Computed values

With RPBE + defect scattering theory, we obtain for a substitutional vanadium impurity at the Al site in intermetallic CuAl₂ (I4/mcm) (remark: not checked against measurements; it's magnetic in only some functionals) a direction-averaged residual resistivity per atomic percent in the dilute limit of 12.4 μΩ cm per at.%.

Calculations on Se-doped wurtzite ZnO (8.33% anion substitution) (single-domain configuration, supercell of Zn₄₈O₄₄Se₄, σij = 0 for all components) with r2SCAN (remark: not checked against measurements) yield a piezoelectric modulus e33 of 1.20 C/m², a piezoelectric modulus e31 of -0.56 C/m², a piezoelectric modulus e15 of -0.46 C/m² and an effective thin-film piezoelectric coefficient e31,f of -1.13 C/m².

Calculations on inward diffusion of C at the Ir(100) surface (1.7 C atoms/nm², from its most stable site on the surface to that up to 2.15 Å deep) with r2SCAN+rVV10 + harmonic transition-state theory on rescaled rev-vdW-DF2 geometries and vibrations (remark: the real surface reconstructs, unlike this one) yield a log₁₀ rate constant (s⁻¹) at 200 °C of -16.8, a log₁₀ rate constant (s⁻¹) at 300 °C of -11.6 and a log₁₀ rate constant (s⁻¹) at 400 °C of -7.9.

Calculations on w-Al₀.₇₅Sc₀.₂₅N with 6.25% Zr and 2.08% compensating vacancies on the cation sublattice ((0001)-oriented film at +3% biaxial strain, single Al₃₂Sc₁₂Zr₃N₄₈ special quasirandom structure) with PBEsol (remark: not checked against measurements) yield an a of 3.382 Å and a lattice constant c of 4.673 Å.

Calculations on La_Hf in the Ti₃AlC(001)/m-HfO₂(001)/Ti₃AlC(001) stack (within the monoclinic HfO₂ layer, d = 5.3 Å from the electrode's outermost plane, interface 1, 7 O neighbours, 7.5×10¹³ cm^-2) with HSE06 (remark: one site in one model; run without spin) yield a charge state at the electrode Fermi level of -1 e, a change in the electrode's Bader electron count caused by the defect of -0.20, a d_min of the La atom (bond to O) of 2.23 Å and a Bader partial charge of La of 2.18 e.

Calculations on the reaction Hthd → thd* + H* (by O-H scission, with the H going to the surface's N; Hthd = 2,2,6,6-tetramethyl-3,5-heptanedione (enol)) on pristine (100) surface of TiN (1.78 nm² of surface per supercell) with optB88-vdW//r2SCAN+rVV10 (remark: not checked against measurements) yield a reaction energy from the separated reactants to the adsorbed products of -1.94 eV.

Calculations on an In atom (neighbours O at 2.05, 2.07, 2.15, 2.21 and 2.33 Å; nearest metal In at 3.16 Å; 2.75 Å from the defect) at interstitial H (charge +1; as a hydroxyl; nearest metals Ga at 2.5 Å, Zn at 2.6 Å, In at 2.7 Å, Zn at 2.8 Å and In at 3.0 Å) in non-crystalline In–Ga–Zn oxide with [In]:[Ga]:[Zn] = 2:1:1 with r2SCAN (remark: such values missed their lab check, which had only other elements; a learned potential made the glass; includes a lasting rearrangement of the glass; the sign means little, as η is near 1) yield a ¹¹⁵In quadrupolar coupling constant C_Q of 201 MHz and an EFG asymmetry parameter η of 0.97.

Calculations on a substitutional Se impurity at the O site (Se_O) in ZnInGaO₄ (zinc indium gallium oxide) (R3m) (ordered cell, site: O (nearest neighbors 1 Ga, 3 Zn), charge state: 0) with PBEsol (remark: its small supercell probably lowers the symmetry) yield a distance between Se and its 3 nearest Zn neighbours of 2.31 Å, a Se–Zn bond-stretching stiffness for each of the 3 Zn atoms closest to Se of 7.5 eV/Å², a dNN(Se–Ga) of 2.36 Å and a Se–Ga stretching force constant for the nearest Ga atom of 7.6 eV/Å².

With PBEsol, we obtain for perovskite CaTiO3 with 7 Hf for Ti in 8 formula units (one quasi-random cell, stress-free, space group P-1, pseudocubic axes a ≤ b ≤ c, single domain at 0 K and fixed strain) (remark: the same calculation in r2SCAN+rVV10 missed its lab check; r2SCAN+rVV10 overestimates undoped CaTiO3's permittivity) a lowest principal static k-value of 37.9, an intermediate principal value of the static permittivity tensor of 39.3 and a largest principal static dielectric constant of 59.8.

With r2SCAN+rVV10, we obtain for zinc blende GaN doped with Ge on 12.5% of cation sites, charge-compensated by cation vacancies on 4.17% of cation sites (stress-free, Ga₄₀Ge₆N₄₈ SQS supercell, one configuration) (remark: not checked against measurements) a relative energy with respect to the wurtzite phase of 17.7 meV per formula unit.

With transition-state theory on ωB97M-V//PBE0-D3(BJ), we obtain for the gas-phase reaction RuCp(allyl)(CO) + NH3 → Ru(allyl)(NH2)(CO) + CpH (remark: not checked against measurements; the saddle lies below the separated products; the barrier from the reactants' complex may be much higher) a base-10 logarithm of the per-molecule reaction rate in s⁻¹ at 200 °C and p(co-reactant) = 100 Pa of -19.7, a base-10 logarithm of the per-molecule reaction rate in s⁻¹ at 300 °C and p(co-reactant) = 100 Pa of -15.8 and a base-10 logarithm of the per-molecule reaction rate in s⁻¹ at 400 °C and p(co-reactant) = 100 Pa of -13.1.

With r2SCAN with a full core hole, we obtain for an O atom (neighbours Zn at 2.06 Å (which has 5 O), In at 2.09 Å (5 O), In at 2.12 Å (6 O), In at 2.46 Å (5 O)) in non-crystalline In–Ga–Zn oxide with [In]:[Ga]:[Zn] = 5:1:3 (quenched structure 3, no defects, broadening of 1 eV, energy axis shifted so the ZnO peak matches experiment) (remark: such values missed their lab check; a learned potential made the glass) an O K-edge absorption onset at a cross section of 0.25 Mb of 531.40 eV, an O K-edge XAS intensity-weighted average energy (IWAE, 528–548 eV) of 538.18 eV, a X-ray absorption peak energy Ep (O K edge, 1st of 2 peaks) of 533.2 eV and an energy of the 2nd of 2 maxima in the oxygen K-edge X-ray absorption spectrum of 537.9 eV.